amorphous InGaZnO4 of low density (5.24 g/cm³), In atom (with a share of the trapped electrons; neighbours O at 2.10, 2.12 and 2.19 Å; nearest metal Zn at 2.53 Å; 1.8 Å from the defect) at an O vacancy (charge 0; the missing O was bonded to 2 In and 1 Zn; nearest metals In at 1.8 Å, Zn at 2.1 Å, In at 2.5 Å, Ga at 3.1 Å and Ga at 3.6 Å) by LAK on r2SCAN geometries (remark: such values missed their lab check, which had only other elements; a learned potential made the glass) → quadrupole coupling C_Q of ¹¹⁵In 332 MHz, field-gradient asymmetry η 0.89